DFT results

We ran RPBE on rescaled PBEsol geometries on cobalt as a solute on the (110) face of Mo (#229) (Co terrace adatom, non-reconstructed (5 4 -1) slab, steps ∥ [1-11], 11.5 Å terraces, 8.1 Å of step per adatom) and found that its Co magnetic moment is 0.9 Bohr magnetons.